According to r2SCAN, an isolated sheet of RhPoBr has an electron affinity of 4.0 eV. At the HSE06 level, P substituting for Te (site 3 of 3) in ZrMoSeTe3 (space group P3m1) (1 in 12) (remark: doubtful: it includes the strain energy of another functional's geometry) shows a substitution energy of 1.3 eV. At the SevenNet-l3i5 (machine-learned potential) level, Sr₂BaCd₃Pb₂Te₈ (space group C2/m) shows a shear modulus (Hill average) of 10.98 GPa, a Young's modulus (Hill average) of 29.82 GPa, a highest zone-centre vibration of the computed cell of 119.6 cm⁻¹, a Poisson's ratio (Hill average) of 0.357, a longitudinal speed of sound in a polycrystal of 2.816 km/s and a transverse speed of sound in a polycrystal of 1.327 km/s. At the HSE06 level, intermetallic Y₂CoAl(110) surface (space group P4/mmm) (film thickness 4.8 Å) shows a density of states within about 0.2 eV of the Fermi level of 0.432 states/eV per atom and a largest spin moment on one atom of 1.927 μB. At the SOGGA level, As₂OS₂ (space group C2/m) shows a mean electron effective mass of 0.47 electron masses. According to MACE-MPA-0 (machine-learned potential), the (100) face of scandium palladium germanide Sc₃PdGe₃ (space group C2/m) (film thickness 9.5 Å) has a surface energy of 1.3 J/m². At the WC level, vanadium at the Nb position (site 1 of 3) in niobium molybdenum aluminum carbide Nb₃MoAl₂C₂ (space group P3m1) (1 out of 12) shows a density of states within about 0.4 eV of the Fermi level of 0.417 states/eV per atom. At the HSE06 level, N at the O position (site 1 of 3) in tungsten oxide WO₃ (space group Pbcm) (1 out of 24) shows a substitution energy of 4.9 eV.